Calculated properties

RPBE//rev-vdW-DF2 gives the reaction CO* → C* + O* on Al/Co-terminated CoAl(110) precovered with 6.6 AlCl per nm² (0.91 nm² cell) (remark: any barrier to entering the layer is left out) an energy of the transition state relative to the gas-phase reactant of 0.91 eV.
ωB97M-V//r2SCAN+rVV10 gives the reaction GeH2* → Ge* + H2(g) (elimination from an adsorbed fragment; the group's H leaves with one of its own H atoms) bridging neighbouring atoms of two dimers in one row (Ge and Ge) on otherwise H-covered Ge(001)-2×1 (2.56 nm² cell) (remark: not checked against measurements) an activation barrier of 1.79 eV and a reverse barrier (from the adsorbed products) of 1.14 eV.
r2SCAN+rVV10 predicts that bismuth on the indium site (Bi_In) in ordered In0.75Al0.25As [P-43m, #215] (an ordered alloy) has a Bader charge of the Bi atom (defect charge +2) of 0.63 e, a Bader charge of the Bi atom (defect charge +1) of 0.67 e and a Bader charge of the Bi atom (defect charge 0) of 0.72 e.
optB88-vdW//rev-vdW-DF2 gives scission of surface-bound Ru(CH2CHCHCH2)(CO)3 into surface-bound Ru(CO)3 and CH2CHCHCH2 on Ru(0001) predosed with O to 10.1 atoms/nm² (1.59 nm² cell) (remark: the same calculation in rev-vdW-DF2 missed its lab check on clean surfaces' barriers; a ligand is bound by another atom than usual; the barrier may be too high, as the path starts above the reactants' lowest state; only an estimate, as no saddle converged) an activation barrier from the adsorbed reactant of 0.46 eV.